First-principles data

Within DFT (PBE), a neutral P-on-Sb antisite (PSb) in InGaPSb (R3m) (calculated in a cell of 28 atoms) is found to have an electronic density of states near the Fermi level (within about 0.4 eV) of 0.137 states/eV per atom.
Sr2CdSi2O7 (P-421m) was studied in r2SCAN meta-GGA, where its atomic volume equals 15 Å3/atom.
Within DFT (PBE), Al$_3$InO$_6$ (Cm) is found to have a theoretical band gap of 3.1 eV.
Within DFT-LDA, a neutral S vacancy (site 4 of 4) in Mo2S2TeSe (P3m1) (36-atom cell, from the pure elements) (remark: doubtful: it includes the strain energy of another functional's geometry) is found to have an E$_{form}$ of 3.8 eV.
Within DFT (PBEsol), ScZrCo2In (Cmmm) (remark: doubtful: it includes the strain energy of another functional's geometry) is found to have a formation energy of -0.3 eV/atom.
Within PET-OMat-S (machine-learned potential), Mg$_3$ZnTe$_4$ (P-43m) is found to have a mixing enthalpy with respect to F-43m MgTe and F-43m ZnTe of 10.59 meV atom⁻¹.
Within HSE06 hybrid DFT, InAl$_2$GaO$_6$ (R3) (remark: doubtful: it includes the strain energy of another functional's geometry) is found to have a mixing enthalpy with respect to R3 InGa$_3$O$_6$ and R3 InAl$_3$O$_6$ of 0.803 meV atom⁻¹.
LaYNb$_2$O$_8$ (C2) was studied in MACE-MPA-0 (machine-learned potential), where its bulk modulus equals 120 GPa.
Within DFT (PBEsol), the (100) PbGeSSe surface (Pmn2$_1$) (4.1 Å slab) is found to have a surface energy σ of 0.3 J/m^2.
SnSi$_5$Ge$_6$ (Cm) was studied in mBJ, where its theoretical maximum gap around the Fermi energy equals 0.914 eV and its theoretical ε(lowest unoccupied) − ε(highest occupied) equals 0.914 eV.
the (110) PtCu$_2$ surface (Immm) (10.9 Å slab) was studied in RPBE, where its theoretical band gap equals 0.0 eV.
Si substituting for As (SiAs) (next to 1 Al and 3 Ga) in Ga$_3$AlAs$_4$ (Amm2) (25% Si-doped) was studied in DFT (PBEsol), where its theoretical ε(lowest unoccupied) − ε(highest occupied) equals 0.000 eV.